crystal	symmetry	case	functional	remark	defect formation energy [eV]
Al5N4P	I-4m2, No. 119	neutral native nitrogen interstitial, 50-atom supercell, elemental reference states	GGA-PBEsol	-	-0.57
ZrZn3	Pm-3m, No. 221	neutral zinc vacancy defect, zirconium-rich, 32 atoms/cell	MACE-MPA-0 (machine-learned potential)	-	1.33
LuH2Br	-	neutral Br vacancy in a sheet, 32-atom cell, from the pure elements	GGA-PBEsol	-	3.70
Hf3TiS7Se	Cm	neutral S vacancy (site 3 of 7), 36-atom cell, from the pure elements	HSE06+D3(BJ)	doubtful: it includes the strain energy of another functional's geometry	3.40
Mg3Pt2PdGa3	P31m, No. 157	neutral gallium on the platinum site, 27-atom supercell, elemental reference states	r2SCAN+D3(BJ)-ATM	-	1.73
La2Rh3AlSi4	P-4m2, No. 115	neutral silicon vacancy defect (site 2 of 3), 30-atom supercell, elemental reference states	r²SCAN	-	1.88
Nb5W2Mo5	C2/m	neutral Nb vacancy (next to 6 Mo, 6 Nb and 2 W), 36-atom cell, from the pure elements	r²SCAN	-	4.14
La5Rh2Bi	Fmmm, No. 69	neutral native bismuth interstitial, 32-atom supercell, elemental reference states	BEEF-vdW	doubtful: it includes the strain energy of another functional's geometry	0.18
NbSi3C4	Pm, No. 6	neutral silicon vacancy defect (site 4 of 6), 32-atom supercell, elemental reference states	PET-MAD-S 1.6 (machine-learned potential)	-	4.77
Mg14InBi	P4/mmm, No. 123	neutral indium on the magnesium site (site 3 of 5), 32-atom supercell, elemental reference states	HSE	doubtful: it includes the strain energy of another functional's geometry	0.05
MnCl4	P2/c, No. 13	neutral native chlorine interstitial, chlorine-rich, 30 atoms/cell	rVV10	-	0.84
Zr3MoC2N2	P1	neutral N vacancy (next to 2 Mo and 4 Zr), 32-atom cell, from the pure elements	PET-MAD-S 1.6 (machine-learned potential)	-	2.30
ordered TiTa2.5Nb0.5	I4/mmm, No. 139	neutral tantalum on the titanium site, 32-atom supercell, elemental reference states	GGA-PBEsol	-	-0.16
Y2Zn6Ge3	P31m	neutral Ge vacancy, 33-atom cell, from the pure elements	GGA-PBEsol	-	1.46
Mg4YPt5	P4/mmm	neutral Pt-on-Mg antisite (10-fold site), 40-atom cell, from the pure elements	r2SCAN+SOC	doubtful: it includes the strain energy of another functional's geometry	1.34
ordered Sn0.375Si0.625	Pmm2, No. 25	neutral interstitial fluorine atom, silicon-rich, 32 atoms/cell	mBEEF	doubtful: it includes the strain energy of another functional's geometry	-2.06
Y2Pt3CuGa4	P-4m2	neutral Pt-on-Ga antisite (site 3 of 3), 30-atom cell, from the pure elements	r2SCAN+SOC	doubtful: it includes the strain energy of another functional's geometry	0.67
ordered Sn0.4375Si0.0625Ge0.5	Cm, No. 8	neutral germanium vacancy defect (site 5 of 8), 48-atom supercell, elemental reference states	HSE	doubtful: it includes the strain energy of another functional's geometry	0.78
TaMn4Zn	F-43m, No. 216	neutral zinc on the tantalum site, 24-atom supercell, elemental reference states	r²SCAN	doubtful	1.77
MgLaSb2	P4/nmm, No. 129	neutral lanthanum vacancy defect, 64-atom supercell, elemental reference states	r²SCAN	-	2.44
CaLaSe2	I4_1/amd, No. 141	neutral selenium vacancy defect, 32-atom supercell, elemental reference states	SG4	doubtful: it includes the strain energy of another functional's geometry	4.56
ordered Ba0.8Ca0.2F2	I4/m, No. 87	neutral calcium on the barium site, 30-atom supercell, elemental reference states	SevenNet-l3i5 (machine-learned potential)	-	0.30
Sr3Cu2Fe2As4	P-3m1, No. 164	neutral arsenic on the iron site, 33-atom supercell, elemental reference states	HSE	doubtful: it includes the strain energy of another functional's geometry	1.42
ordered In0.75Al0.25Sb	Amm2, No. 38	neutral antimony vacancy defect (next to 2 Al and 2 In), 32-atom supercell, elemental reference states	r2SCAN+D3(BJ)-ATM	-	3.14